Calculated properties

PBEsol predicts that VRuCoSi3 (space group R3m) (at 3 GPa) has a wavenumber of the lowest-lying optical phonon at the Brillouin zone centre (negative if imaginary) of 154.1 cm⁻¹.
r²SCAN+rVV10 predicts that rhombohedral InLiLaNaCl6 (space group R3, #146) has an orientationally averaged effective hole mass (harmonic average) of 3.300 m0.
r²SCAN+rVV10 gives hexagonal CdBaGe (space group P6_3/mmc, #194) a DOS near EF (about ±0.2 eV) of 0.132 states/eV per atom.
HISS predicts that PdGe2 (space group Pnnm) has a V/N of 17.3 A^3/atom.
r2SCAN predicts that NaBaAgHfSe4 (space group I-4) has a calculated band gap of 1.94 eV.
LAK gives orthorhombic YScN2 (space group Pmmm, #47) (remark: doubtful: it includes the strain energy of another functional's geometry) a heat of formation of -1.94 eV atom⁻¹.
PBEsol gives trigonal In2MgPd3 (space group P-3m1, #164) an incompressibility of 131 GPa.
HSEsol+SOC predicts that monoclinic BeMg2Se3 (space group Cc, #9) has a calculated band gap of 3.56 eV.